Computed values

With ωB97X-D3(BJ), we obtain for the homogeneous gas reaction in which MoO₂Br₂ and SiCl(CH₃)₃ swap ligands to yield MoO₂BrCl and SiBr(CH₃)₃ a length of the new molybdenum–chlorine bond in the first reaction product of 2.24 Å, a Mayer bond order (MBO) of the newly formed Mo–Cl bond in the first product of 1.00, a net atomic charge of Mo in the first product by Hirshfeld partitioning of 0.86 e, a d(Si–Br) of the new bond in the second product of 2.24 Å, a Mayer's bond order for the new silicon-bromine bond in the second-listed product of 1.06 and a Hirshfeld charge at the Si center of the second product of 0.37 e.
Calculations on the gas-phase reaction MoCl5 + SiH3OH → Mo(OSiH3)Cl4 + HCl (second reactant: a molecular model of a lone silanol, in its smallest model; surface modeled: silica) with ωB97X-D3(BJ) yield a length of the reacting Mo–Cl bond in the first reactant of 2.28 Å, a MBO of the reacting Mo–Cl bond in reactant 1 of 1.13, a Hirshfeld atomic charge on molybdenum in reactant 1 of 0.65 e, a bond distance d(H–O) (reactant 2, reacting bond) of 0.96 Å and a Mayer bond order of the reacting H-O bond in the second reactant of 0.94.